Computed values

| Crystal | Method | Result |
|---|---|---|
| S hopping along Si⁴⁺-O-Si⁴⁺ in amorphous SiO2, model A (across 28: Si-O-Si 140°) | HSE06 (CP2K, on relaxed structures, auxiliary basis: admm-tz2p, cutoff ry: 1200, force limit: 0.02) | migration barrier 0.78 eV |
| Pb hopping along O-Ge(for Si⁴⁺)-O at a Si(111)/SiO2 interface, model A (around 1: Si-O-Si 117° and 117°) | r2SCAN (VASP, relaxed, arrangements: 6, cutoff ev: 600, force limit: 0.015, mesh: 3) | formation energy with respect to the atom in crystalline silicon 0.4 eV |
| Σ3 (110) twist boundary in tungsten with oxygen replacing the host atom at the compressed site | LDA (CP2K, on a learned potential's structure, mesh ang: 28, transmission mesh ang: 130) | RA 1.752 fΩ m² |
| sample 10 of the junction between Si0.5Ge0.5 and amorphous Ti0.50(Si,Ge)0.50 with Al in place of Ge (atomic layer 1, site 2, first coordination shell: 3 Ti, 2 Ge, 1 Si) | r2SCAN (our DFT code, unrelaxed, k points: 2) | E_seg (bulk → site) -0.17 eV; electron Schottky barrier shift Δφ_Bn 0.127 eV |
| Sb substituting for Si in plane 4 (site 1, 4 Si neighbors) at the a-Pt0.50Si0.50/Si interface, sample 1 | r²SCAN | extra volume due to the impurity atom 7.93 Å³; residual energy after dopant removal 0.00061 eV; magnitude of the residual volume change ΔV_res after dopant removal 0.21 Å³ |
| oxygen chemisorbed on a one-atom-thick cobalt overlayer on the (111) face of nickel at +1 percent strain | RPA (VASP, k points: 16) | adsorption energy E_ads of O at 1/4 monolayer -2.56 eV |
| insertion of AlH into the H3Si–GeH3 bond | CCSD(T) (Psi4, basis: cc-pV(T+d)Z) | ΔE_rxn -118.11 kJ mol⁻¹ |
| Sb for Si in plane 2 (site 4, with 3 Ti and 2 Si as neighbours) at a contact of amorphous Ti0.50Si0.50 on Si, sample 11 | HSE06+SOC | E_seg (bulk → site) -1.56 eV; electron Schottky barrier shift Δφ_Bn -0.163 eV |
| atomic oxygen on the Ru monolayer supported on Ir/Rh(111) | r2SCAN (VASP, four layers) | adsorption energy E_ads of O at 1/4 monolayer -2.96 eV; ν_⊥(O) at 1/4 ML 503 cm-1 |
| phosphorus incorporated in the film on the silicon site surrounded by 1 cobalt and 4 silicon atoms (site 1) in sample 2 of silicon contacted with amorphous Co0.50Si0.50 | HSE06+SOC | E_seg (bulk → site) -1.05 eV; electron Schottky barrier shift Δφ_Bn -0.230 eV |
| As for Ge in the film (site 7, with 8 Ti and 1 Si as neighbours) at a contact of amorphous Ti0.62(Si,Ge)0.38 on Si0.5Ge0.5, sample 1 | HSE06+SOC | E_seg (bulk → site) -1.49 eV; electron Schottky barrier shift Δφ_Bn 0.012 eV |
| Sb substituting for Si in plane 3 (site 1, 4 Si neighbors) at the a-Ni0.50Si0.50/Si interface, sample 3 | r2SCAN (VASP, unrelaxed, k points: 4, spin orbit: False) | E_seg (bulk → site) -0.52 eV; electron Schottky barrier shift Δφ_Bn -0.890 eV |
| O* on the Ru(0001)-supported Zn monolayer | PET-MAD (a learned potential) | adsorption energy E_ads of O at 1/4 monolayer -3.14 eV; E_ads(O) from 1/4 to 1/2 ML -2.65 eV; energy of adsorption of additional oxygen from 1/2 up to 1 monolayer coverage -0.37 eV; ν_⊥(O) at 1/4 ML 416 cm-1 |
| phosphorus incorporated in the film on the silicon site surrounded by 3 yttrium and 3 silicon atoms (site 3) in sample 4 of silicon contacted with amorphous Y0.33Si0.67 | a tunnelling model on r2SCAN (VASP, relaxed) | log10(contact resistivity in ohm-cm²) -8.77 |
| As diffusion via the O–Si⁴⁺–S_O path at the Si(110)/SiO2 interface (ε = -5.0%, model E, site 20, ∠Si–O–Si = 148°, 132°) | HSE06 (VASP, on relaxed structures, arrangements: 6, force limit: 0.035, mesh: 3) | formation energy with respect to the atom in crystalline silicon 4.52 eV |
| O2 on Pt(111) precovered with 1/2 ML O under +2% strain | r2SCAN (VASP, free layers: 2, k points: 12, layers: 4) | E_act (O2 diss.) 1.44 eV; O2 dissociative chemisorption energy -0.22 eV; surface work function φ prior to O2 adsorption 5.98 eV |